Computed values

HfIrAu (F4̄3m)
functional: DFT (PBE)
volume per atom: 20.9 Å3/atom

CuBeGaSe₃ (Cm)
functional: HSE06 hybrid DFT
volume per atom: 20.3 Å3/atom

OsNb4N3H2 (P-6m2), no spin
functional: r2SCAN meta-GGA
volume per atom: 10.3 Å3/atom

Ti₃Ta₆C₇Br₂ (P3m1)
functional: r²SCAN+rVV10
volume per atom: 12.9 Å3/atom